First-principles data

r2SCAN predicts that ZrCuGeAs in P4/nmm has a mean Bader effective charge Q$_B$ of Zr of 1.61 e, a mean Bader effective charge Q$_B$ of Cu of 0.11 e, a mean Bader effective charge Q$_B$ of Ge of -0.61 e and a mean Bader effective charge Q$_B$ of As of -1.11 e.

r²SCAN+rVV10 predicts that orthorhombic Cs$_2$CrS$_4$ in Pnma, #62 has a mean Bader effective charge Q$_B$ of Cs of 0.83 e, a mean Bader effective charge Q$_B$ of Cr of 1.36 e and a mean Bader effective charge Q$_B$ of S of -0.75 e.

r2SCAN gives orthorhombic La$_2$RhIn in Pnma, #62 a mean Bader effective charge Q$_B$ of La of 1.24 e, a mean Bader effective charge Q$_B$ of Rh of -1.59 e and a mean Bader effective charge Q$_B$ of In of -0.89 e.

r²SCAN+rVV10 gives triclinic C$_{10}$H$_{20}$CdN$_{10}$O$_{10}$ in P$\bar{1}$, #2 a mean Bader effective charge Q$_B$ of Cd of 1.45 e, a mean Bader effective charge Q$_B$ of C of 1.04 e, a mean Bader effective charge Q$_B$ of O of -1.26 e, a mean Bader effective charge Q$_B$ of N of -0.85 e and a mean Bader effective charge Q$_B$ of H of 0.46 e.

r2SCAN predicts that orthorhombic HgCd$_2$O$_3$ in Imm2, #44 has a mean Bader effective charge Q$_B$ of Hg of 0.91 e, a mean Bader effective charge Q$_B$ of Cd of 1.22 e and a mean Bader effective charge Q$_B$ of O of -1.12 e.

r2SCAN predicts that monoclinic Eu$_2$Pd$_2$In in C2/c, #15 has a mean Bader effective charge Q$_B$ of Eu of 1.24 e, a mean Bader effective charge Q$_B$ of Pd of -1.08 e and a mean Bader effective charge Q$_B$ of In of -0.31 e.

r²SCAN+rVV10 gives Y6AsTe3S2 in C2/m a mean Bader effective charge Q$_B$ of Y of 1.68 e, a mean Bader effective charge Q$_B$ of As of -2.12 e, a mean Bader effective charge Q$_B$ of Te of -1.44 e and a mean Bader effective charge Q$_B$ of S of -1.82 e.

r2SCAN gives monoclinic Mg$_8$Rh$_2$Cu in C2/m, #12 a mean Bader effective charge Q$_B$ of Mg of 1.42 e, a mean Bader effective charge Q$_B$ of Rh of -4.23 e and a mean Bader effective charge Q$_B$ of Cu of -2.94 e.

r2SCAN gives tetragonal LaPtGa$_2$Si in I4mm, #107 a mean Bader effective charge Q$_B$ of La of 1.56 e, a mean Bader effective charge Q$_B$ of Pt of -1.70 e, a mean Bader effective charge Q$_B$ of Ga of 0.23 e and a mean Bader effective charge Q$_B$ of Si of -0.32 e.

r2SCAN predicts that tetragonal ordered Ba$_{0.8}$Ca$_{0.2}$F$_2$ in I4/m, #87 has a mean Bader effective charge Q$_B$ of Ba of 1.71 e, a mean Bader effective charge Q$_B$ of Ca of 1.72 e and a mean Bader effective charge Q$_B$ of F of -0.86 e.

r2SCAN predicts that orthorhombic CaCu$_5$In$_2$ in Immm, #71 has a mean Bader effective charge Q$_B$ of Ca of 1.39 e, a mean Bader effective charge Q$_B$ of Cu of -0.32 e and a mean Bader effective charge Q$_B$ of In of 0.11 e.

r2SCAN gives orthorhombic Ce$_3$CrN$_6$ in Cmc2$_1$, #36 a mean Bader effective charge Q$_B$ of Ce of 2.12 e, a mean Bader effective charge Q$_B$ of Cr of 1.78 e and a mean Bader effective charge Q$_B$ of N of -1.36 e.

r2SCAN predicts that perovskite NdRhO$_3$ has a mean Bader effective charge Q$_B$ of Nd of 2.22 e, a mean Bader effective charge Q$_B$ of Rh of 1.30 e and a mean Bader effective charge Q$_B$ of O of -1.17 e.

r2SCAN gives Hf6Fe5Ir in Cmmm a mean Bader effective charge Q$_B$ of Hf of 1.36 e, a mean Bader effective charge Q$_B$ of Fe of -1.18 e and a mean Bader effective charge Q$_B$ of Ir of -2.28 e.

r²SCAN+rVV10 gives monoclinic C$_8$H$_7$ClO$_2$S in P2$_1$/c, #14 a mean Bader effective charge Q$_B$ of C of 0.18 e, a mean Bader effective charge Q$_B$ of H of 0.17 e, a mean Bader effective charge Q$_B$ of O of -1.24 e, a mean Bader effective charge Q$_B$ of S of 0.13 e and a mean Bader effective charge Q$_B$ of Cl of -0.25 e.

r2SCAN predicts that hexagonal MgNH in P6/m, #175 has a mean Bader effective charge Q$_B$ of Mg of 1.70 e, a mean Bader effective charge Q$_B$ of N of -1.98 e and a mean Bader effective charge Q$_B$ of H of 0.29 e.